DFT results

Fr2I6Mo (No. 225) | HSE06 hybrid DFT | computed smallest direct band-gap energy Eg,dir: 0.52 eV
Fr2I6InRb (No. 225) | HSE06 hybrid DFT | computed smallest direct band-gap energy Eg,dir: 2.44 eV | computed band gap in the presence of spin-orbit coupling: 2.22 eV | computed Eg^dir (with SOC): 2.22 eV
LaS6Tl3Y2 (No. 12) | HSE06 hybrid DFT | computed smallest direct band-gap energy Eg,dir: 2.62 eV | computed band gap in the presence of spin-orbit coupling: 2.17 eV | computed Eg^dir (with SOC): 2.45 eV
CaFe2O4-type NaO4Rh2 | HSE06 hybrid DFT | computed smallest direct band-gap energy Eg,dir: 0.17 eV
LuO4Pu2 (No. 227) | HSE06 hybrid DFT | computed smallest direct band-gap energy Eg,dir: 0.14 eV
C34H30N4O2 (No. 2) | r2SCAN+rVV10 | computed smallest direct band-gap energy Eg,dir: 3.67 eV
Ba2ErSbO6 (Fm-3m) | HSE06 hybrid DFT (remark: 4f levels left out) | computed smallest direct band-gap energy Eg,dir: 5.57 eV | computed band gap in the presence of spin-orbit coupling: 5.56 eV | computed Eg^dir (with SOC): 5.56 eV
AsBi3O7 (No. 160) | HSE06 hybrid DFT | computed smallest direct band-gap energy Eg,dir: 3.40 eV | computed band gap in the presence of spin-orbit coupling: 3.06 eV | computed Eg^dir (with SOC): 3.19 eV
CaPb3S4 (No. 65) | HSE06 hybrid DFT | computed smallest direct band-gap energy Eg,dir: 1.06 eV | computed band gap in the presence of spin-orbit coupling: 0.36 eV | computed Eg^dir (with SOC): 0.40 eV
PS2Se2Y (No. 2) | HSE06 hybrid DFT | computed smallest direct band-gap energy Eg,dir: 2.46 eV | computed band gap in the presence of spin-orbit coupling: 2.35 eV
C19H13Br2N3O2 (C2/c) | HSE06 hybrid DFT | computed smallest direct band-gap energy Eg,dir: 3.50 eV | computed band gap in the presence of spin-orbit coupling: 3.49 eV
InP3Si (No. 62) | HSE06 hybrid DFT | computed smallest direct band-gap energy Eg,dir: 0.95 eV | computed band gap in the presence of spin-orbit coupling: 0.50 eV
C12H14N4S2 (No. 2) | HSE06 hybrid DFT | computed smallest direct band-gap energy Eg,dir: 3.90 eV | computed band gap in the presence of spin-orbit coupling: 3.82 eV
Cu2HgSnSe2S2 (C2) | HSE06 hybrid DFT | computed smallest direct band-gap energy Eg,dir: 0.51 eV | computed band gap in the presence of spin-orbit coupling: 0.48 eV | computed Eg^dir (with SOC): 0.48 eV
K2MnSSe2 (No. 2) | r2SCAN+rVV10 | computed smallest direct band-gap energy Eg,dir: 0.39 eV
Cs2RbYBr6 (P21/c) | HSE06 hybrid DFT | computed smallest direct band-gap energy Eg,dir: 5.82 eV | computed band gap in the presence of spin-orbit coupling: 5.69 eV
K2B4O5(OH)4·H2O (No. 2) | HSE06 hybrid DFT | computed smallest direct band-gap energy Eg,dir: 7.15 eV | computed band gap in the presence of spin-orbit coupling: 7.10 eV
Ca2CrFeO5 (No. 62) | HSE06 hybrid DFT | computed smallest direct band-gap energy Eg,dir: 2.99 eV
C4H16CoN11O3 (No. 15) | HSE06 hybrid DFT | computed smallest direct band-gap energy Eg,dir: 3.78 eV | computed band gap in the presence of spin-orbit coupling: 3.75 eV
Ca2Fe2O7 (Imma) | HSE06 hybrid DFT | computed smallest direct band-gap energy Eg,dir: 0.36 eV
C9H15N5O3 (No. 2) | HSE06 hybrid DFT | computed smallest direct band-gap energy Eg,dir: 3.04 eV | computed band gap in the presence of spin-orbit coupling: 3.04 eV
FrGa9Rb2 (No. 119) | HSE06 hybrid DFT | computed smallest direct band-gap energy Eg,dir: 0.74 eV | computed band gap in the presence of spin-orbit coupling: 0.46 eV | computed Eg^dir (with SOC): 0.73 eV
RbTlCr2O8 (P-3) | HSE06 hybrid DFT | computed smallest direct band-gap energy Eg,dir: 3.59 eV | computed band gap in the presence of spin-orbit coupling: 3.46 eV | computed Eg^dir (with SOC): 3.58 eV
AcPdRuO6 (P-31c) | HSE06 hybrid DFT | computed smallest direct band-gap energy Eg,dir: 2.51 eV
AsKLi2O4 (No. 121) | HSE06 hybrid DFT | computed smallest direct band-gap energy Eg,dir: 6.45 eV | computed band gap in the presence of spin-orbit coupling: 6.22 eV
Br2Cl6Li6Mg (No. 225) | HSE06 hybrid DFT | computed smallest direct band-gap energy Eg,dir: 7.09 eV | computed band gap in the presence of spin-orbit coupling: 7.00 eV
ordered Cs0.5K0.5FeS2 (No. 5) | r2SCAN+rVV10 | computed smallest direct band-gap energy Eg,dir: 1.47 eV
Mg2PSe (No. 8) | HSE06 hybrid DFT | computed smallest direct band-gap energy Eg,dir: 1.89 eV | computed band gap in the presence of spin-orbit coupling: 1.87 eV
F4FeRb (No. 127) | HSE06 hybrid DFT | computed smallest direct band-gap energy Eg,dir: 4.93 eV
In2CrSnCl6 (P-1) | HSE06 hybrid DFT | computed smallest direct band-gap energy Eg,dir: 2.55 eV | computed band gap in the presence of spin-orbit coupling: 2.48 eV
HKO8P2Zn2 (No. 2) | HSE06 hybrid DFT | computed smallest direct band-gap energy Eg,dir: 6.09 eV | computed band gap in the presence of spin-orbit coupling: 6.02 eV
Mn2O6V (No. 136) | r2SCAN+U | computed smallest direct band-gap energy Eg,dir: 0.50 eV